Calculated properties

formula & space group & theory & result \\
\hline
MgRuIr$_2$Ga$_4$ & R-3m, No. 166 & r2SCAN & resistivity × MFP, worst axis 41.9 ×10⁻¹⁶ Ω m² \\
Sb2Te3 & P-3m1 & r2SCAN+rVV10 & average volume of antimony atoms by Bader partitioning 25.5 Å³; average volume of tellurium atoms by Bader partitioning 38.6 Å³ \\
BaMgIrZn2 & P4/mmm & r2SCAN & N(E$_F$) with SOC 0.51 per eV per atom \\
Mg2NiGa2 & C2/m & r2SCAN & L* 80; CIELAB a* (+ red, − green) 4; b* 2; chroma in the CIE L*a*b* colour space 5 \\
CsPbF3 & R3c & r2SCAN & elastic constant C$_{11}$ 47.4 GPa; elastic constant C$_{12}$ 38.5 GPa; elastic constant C$_{13}$ 23.1 GPa; elastic constant C$_{33}$ 39.8 GPa; elastic constant C$_{44}$ 8.1 GPa; elastic constant C$_{14}$ -0.4 GPa \\
YZnAsS & R-3m, No. 166 & r2SCAN & EFG tensor eigenvalue V$_{zz}$ for Y 5.99 ×10²¹ V/m²; asymmetry parameter η of the Y EFG tensor 0.00; EFG tensor eigenvalue V$_{zz}$ for Zn -0.53 ×10²¹ V/m²; asymmetry parameter η of the Zn EFG tensor 0.00; absolute value of eQV_zz/h at the zinc nucleus 1.57 MHz; highest ν$_{NQR}$(Zn) 0.471 MHz \\
ThNi & Pnma, No. 62 & r2SCAN & L* 82; CIELAB a* (+ red, − green) 1; b* 2; chroma in the CIE L*a*b* colour space 2 \\
FeIr$_3$ & Pmmm, No. 47 & r2SCAN & N(E$_F$) with SOC 0.88 per eV per atom; cohesion energy calculated with SO coupling 6.01 eV per atom \\
Ba$_5$Dy$_8$Zn$_4$O$_{21}$ & I4/m, No. 87 & r2SCAN shifted to the HSE06 gap & refractive index for 589 nm light polarised normal to the c axis 2.02; n$_c$(589 nm) 2.01 \\
V$_4$Rh$_5$Sb$_5$ & I-4, No. 82 & r2SCAN & calculated smallest direct gap 0.86 eV; calculated SOC-corrected band gap 0.57 eV \\
KBaCrCl$_6$ & P-31c, No. 163 & r2SCAN+U+rVV10 & enthalpy of formation -2.06 eV per atom \\
Ca$_2$NiAgN & P4/mmm, No. 123 & r2SCAN & enthalpy of formation -0.55 eV per atom \\